{"compound": "monoclinic HfTe6Ti", "space_group": "#6", "method": "rVV10", "average distance from the Hf site to its 8 nearest neighbors [Å]": 3.036}